A neutral vacancy on the tellurium sublattice (V_Te) in NaAuPbTe2 (space group #2) (30-atom cell, chemical potentials of the pure elements) was studied in SG4 (remark: doubtful: it includes the strain energy of another functional's geometry), where its E_form equals 1.70 eV.

Within r2SCAN meta-GGA, a neutral N vacancy (site 1 of 6) in GaAl7N8 (space group Amm2) (48-atom cell, from the pure elements) is found to have an E_form of 4.90 eV.

Within DFT (PBEsol), a neutral vacancy on the tin sublattice (V_Sn) (site 3 of 3) in Sr2Pd3InSn4 (space group #115) (30-atom cell, chemical potentials of the pure elements) is found to have an E_form of 1.20 eV.

A neutral C interstitial in TiNb2WAl12 (space group Cmm2) (48-atom cell, from the pure elements) was studied in DFT (PBEsol), where its E_form equals 1.34 eV.

Within SOGGA, a neutral vacancy on the magnesium sublattice (V_Mg) in ordered Mg0.5Hg0.5S (space group #122) (40-atom cell, chemical potentials of the pure elements) (remark: doubtful: it includes the strain energy of another functional's geometry) is found to have an E_form of 5.54 eV.

A neutral Ti vacancy (site 1 of 2) in Zr2Ti2CrN5 (space group I4mm) (50-atom cell, from the pure elements) was studied in r2SCAN meta-GGA (remark: not the ground state), where its E_form equals 3.32 eV.

A neutral oxygen interstitial (O_i) in Ta2Rh3 (space group #43) (supercell size: 30 atoms, chemical potential limit: Rh-rich) was studied in r2SCAN+D3(BJ), where its E_form equals -1.68 eV.

Within SevenNet-l3i5 (machine-learned potential), a neutral vacancy on the carbon sublattice (V_C) (site 3 of 6) in TiTaNbC3 (space group #156) (48-atom cell, chemical potentials of the pure elements) is found to have an E_form of 0.32 eV.

A neutral cadmium antisite on the gold site (Cd_Au) in CsAuCdSe2 (space group #12) (30-atom cell, chemical potentials of the pure elements) was studied in r2SCAN meta-GGA, where its E_form equals 0.86 eV.

Within r2SCAN+rVV10, a neutral vacancy on the tellurium sublattice (V_Te) in Lu2Te3 (space group #148) (supercell size: 30 atoms, chemical potential limit: Te-rich) (remark: doubtful: it includes the strain energy of another functional's geometry) is found to have an E_form of 4.43 eV.

Within r2SCAN+D3(BJ), a neutral argon interstitial (Ar_i) in La2SnI2 (space group #164) (35-atom cell, chemical potentials of the pure elements) is found to have an E_form of 0.85 eV.

A neutral copper antisite on the silicon site (Cu_Si) in SrMgCu2Si2 (space group #164) (24-atom cell, chemical potentials of the pure elements) was studied in DFT (PBEsol), where its E_form equals 0.79 eV.